We ran r²SCAN+rVV10 on ZrO2 in the polar orthorhombic Pca2_1 structure doped with Si at 6.25% of cation sites and containing uncompensated O vacancies at 3.12% of O sites (fully relaxed Zr30Si2O62 supercell, one special quasi-random structure) (remark: not checked against measurements) and found that its a-axis lattice constant is 5.266 Å, its lattice parameter b is 5.040 Å and its c-axis lattice constant is 5.050 Å.

When SrHg3 (space group P63/mmc) is calculated with r2SCAN, the cell parameter a is 6.986 Å and the c lattice constant is 5.158 Å. As measured, it has a = 6.878, c = 5.097 Å (Ni3Sn type).

We ran r²SCAN+rVV10 on wurtzite Al0.67Sc0.33N with C on 4.17% of the anion sites and O on 4.17% of the anion sites (stress-free, one quasi-random Al32Sc16C2N44O2 cell) (remark: not checked against measurements) and found that its a-axis lattice constant is 3.275 Å and its c-axis lattice constant is 4.958 Å.

When wurtzite AlN with Be on 25% of the cation sites and Sn on 25% of the cation sites (stress-free, one quasi-random Al24Be12Sn12N48 cell) is calculated with HSE06 (remark: not checked against measurements), the a-axis lattice constant is 3.143 Å and the c-axis lattice constant is 5.021 Å.